MgPbGeSnSe4 (space group Imma); PBEsol (remark: doubtful: the cell and its end members may not have kept one structure); MgPb2SnSe4–MgGe2SnSe4 mixing energy (Cmmm endmembers as reference): 21.95 meV per atom
Mg2PbGe3Sn2Se8 (space group C2/m); PET-OMat-S (machine-learned potential) (remark: doubtful: the cell and its end members may not have kept one structure); MgPb2SnSe4–MgGe2SnSe4 mixing energy (Cmmm endmembers as reference): -0.043 meV per atom